Computed values

formula & space group & case & functional & remark & result & measured \\
\hline
Al$_4$Nb$_3$O$_{16}$Ta & Immm, No. 71 & germanium on the aluminum site (GeAl) (site 1 of 2), 1 out of 4 & HSEsol & - & calculated largest spacing between adjacent energy levels near the Fermi level 1.507 eV; calculated energy separation between the highest filled and lowest empty states 1.014 eV; net magnetic moment of the simulation cell (spin only) 0.988 Bohr magnetons; max. atomic spin moment m$_s$ 0.410 Bohr magnetons & - \\
MoTe$_4$W & P-3m1, No. 164 & scandium on the molybdenum site (ScMo), 16.7% Sc doping & DFT (PBEsol) & doubtful: the moment doesn't fit the electron count, so bands are partly filled on this k-mesh & net magnetic moment of the simulation cell (spin only) 1.624 Bohr magnetons; max. atomic spin moment m$_s$ 0.415 Bohr magnetons & - \\
Pb₃SSeTe (112̄0) & P3m1 & thickness t = 8.9 Å & hybrid DFT (HSE06) & - & E$_{vac}$ − E$_{CBM}$ 3.43 eV & - \\
diamond-cubic Ge & Fd-3m & - & DFT (PBEsol) & - & unit-cell parameter a 5.687 Å & a = 5.65 Å (diamond, 290 K) \\
Au5Sn & R32 & neutral Au vacancy (next to 9 Au and 3 Sn), 24-atom cell, Au-rich & PBE+D3(BJ) & doubtful: it includes the strain energy of another functional's geometry & E$_f$ 0.71 eV & - \\
cubic spinel zinc indate & - & neutral copper in an interstitial position (Cu$_{i}$), periodic cell with 28 atoms & DFT (PBE) & - & greatest distance moved by any host atom 1.282 Å & - \\
S$_2$Se$_2$TiZr & Pm, No. 6 & - & PW91 & doubtful & near-Fermi-level density of states (DOS, window half-width ≈ 0.2 eV) 0.132 states/eV per atom & - \\
zinc-blende GeSi(1 1 0) surface & F-43m, No. 216 & slab thickness 15.7 Å, H-passivated & DFT (PBEsol) & - & film thickness t between the outermost non-hydrogen atom centers 13.70 Å; shortest distance between non-H atoms 2.390 Å & - \\
hexagonal cadmium telluride(10-10) surface & - & 4.0 Å thick layer & SevenNet-0+D3(BJ) (machine-learned potential) & - & surface energy σ 0.28 J/m2 & - \\
AlGaSb$_2$ & P-4m2, No. 115 & lead on the gallium site (PbGa), 1 out of 8 & DFT (PBE) & - & substitution energy E$_{sub}$ 1.10 eV & - \\
tin tungstate & I4$_1$md, No. 109 & - & DFT (LDA) & doubtful: it includes the strain energy of another functional's geometry & energy of mixing ΔE$_{mix}$ (reference states: SnO$_2$ and WO$_2$, both in space group P42/mnm) 119.3 meV per atom & - \\
zinc-blende GaN & F-43m & (110) surface, 9.5 Å film & GLLB-SC & - & calculated minimum vertical band gap 3.283 eV & bulk GaN (zincblende, F-43m): band gap 3.3 eV (0 K) \\